{"compound": "TaCo4Ga3 (100) surface", "space_group": "I4/mmm, tetragonal", "system": "4.1 Å thick film", "method": "PBEsol", "surface energy γ [J m⁻²]": 1.96}
{"compound": "Na2CdSTe (11-20) surface", "space_group": "P3m1, trigonal", "system": "4.6 Å thick film", "method": "PBEsol", "surface energy γ [J m⁻²]": 0.30}
{"compound": "Sr2AuBi", "space_group": "Fm-3m", "system": "(110) surface, 11.1 Å film", "method": "PBEsol", "surface energy γ [J m⁻²]": 0.54}
{"compound": "CsAuF6", "space_group": "R-3m", "system": "(11-20) surface, 8.1 Å film", "method": "PET-MAD-S 1.6 (machine-learned potential)", "surface energy γ [J m⁻²]": 0.09}
{"compound": "Rb2PdF3Br (110) surface", "space_group": "Amm2, orthorhombic", "system": "5.4 Å thick film", "method": "HSE06", "remark": "doubtful: the cells may differ in a second way, such as a distortion that only some of them made, so their differences needn't come from the stated change", "surface energy γ [J m⁻²]": 0.21}
{"compound": "K2NiF4", "space_group": "I4/mmm", "system": "(001) surface, 6.5 Å film", "method": "PET-OMat-S (machine-learned potential)", "remark": "not the ground state", "surface energy γ [J m⁻²]": 0.20}
{"compound": "MgFe4Rh5 (110) surface", "space_group": "P4/mmm, tetragonal", "system": "4.2 Å thick film", "method": "PBEsol", "surface energy γ [J m⁻²]": 2.11}
{"compound": "CdZn4S2Te3 (11-20) surface", "space_group": "R3m, rhombohedral", "system": "4.2 Å thick film", "method": "r2SCAN", "surface energy γ [J m⁻²]": 0.25}
{"compound": "Fr3IrF6 (110) surface", "space_group": "Fm-3m, cubic", "system": "10.2 Å thick film", "method": "HSE06", "surface energy γ [J m⁻²]": 0.23}
{"compound": "Ti6In2N", "space_group": "P-3m1", "system": "(10-10) surface, 5.1 Å film", "method": "PET-OMat-S (machine-learned potential)", "surface energy γ [J m⁻²]": 1.44}
{"compound": "TaNbMoP3 (010) surface", "space_group": "Amm2, orthorhombic", "system": "6.5 Å thick film", "method": "PBEsol", "remark": "doubtful: the cells may differ in a second way, such as a distortion that only some of them made, so their differences needn't come from the stated change", "surface energy γ [J m⁻²]": 2.51}
{"compound": "In2Ga2As3Sb", "space_group": "Cm", "system": "(010) surface, 10.6 Å film", "method": "r2SCAN", "surface energy γ [J m⁻²]": 0.46}
{"compound": "NaPSe3 (100) surface", "space_group": "P-1, triclinic", "system": "17.6 Å thick film", "method": "SG4", "remark": "doubtful: it includes the strain energy of another functional's geometry", "surface energy γ [J m⁻²]": 0.09}
{"compound": "Ca4PtAu (101) surface", "space_group": "P4/mmm, tetragonal", "system": "12.1 Å thick film", "method": "HSE06", "remark": "doubtful: it includes the strain energy of another functional's geometry", "surface energy γ [J m⁻²]": 0.43}
{"compound": "Hf3Ru2Pd", "space_group": "P4/mmm", "system": "(110) surface, 9.0 Å film", "method": "BEEF-vdW", "remark": "doubtful: it includes the strain energy of another functional's geometry", "surface energy γ [J m⁻²]": 1.95}
{"compound": "CdSbO2Cl (010) surface", "space_group": "P2_1/m, monoclinic", "system": "12.0 Å thick film", "method": "vdW-DF3-opt1", "remark": "doubtful: it includes the strain energy of another functional's geometry", "surface energy γ [J m⁻²]": 0.62}
{"compound": "YNi2Sb2 (100) surface", "space_group": "P4/nmm, tetragonal", "system": "6.5 Å thick film", "method": "r²SCAN+rVV10", "surface energy γ [J m⁻²]": 1.05}
{"compound": "MnIr3 (11-20) surface", "space_group": "P-6m2, hexagonal", "system": "8.0 Å thick film", "method": "LDA", "remark": "doubtful: it includes the strain energy of another functional's geometry", "surface energy γ [J m⁻²]": 4.06}
{"compound": "Zr2PtPdGa2 (11-20) surface", "space_group": "P-6m2, hexagonal", "system": "4.5 Å thick film", "method": "optPBE-vdW", "remark": "doubtful: it includes the strain energy of another functional's geometry", "surface energy γ [J m⁻²]": 1.60}
{"compound": "ZnAl (100) surface", "space_group": "P4/nmm, tetragonal", "system": "12.7 Å thick film", "method": "optB88-vdW", "remark": "doubtful: it includes the strain energy of another functional's geometry", "surface energy γ [J m⁻²]": 0.84}
{"compound": "Sc5Bi (010) surface", "space_group": "Cmmm, orthorhombic", "system": "13.9 Å thick film", "method": "PBEsol", "surface energy γ [J m⁻²]": 1.51}
{"compound": "ZnO (001) surface", "space_group": "Pnma, orthorhombic", "system": "7.8 Å thick film", "method": "r2SCAN", "surface energy γ [J m⁻²]": 0.61}
{"compound": "Y8Al (101) surface", "space_group": "I4/mmm, tetragonal", "system": "8.7 Å thick film", "method": "r2SCAN", "remark": "doubtful: it includes the strain energy of another functional's geometry", "surface energy γ [J m⁻²]": 1.08}
{"compound": "KAsF6 (010) surface", "space_group": "C2/m, monoclinic", "system": "3.8 Å thick film", "method": "r²SCAN+D4", "surface energy γ [J m⁻²]": 0.13}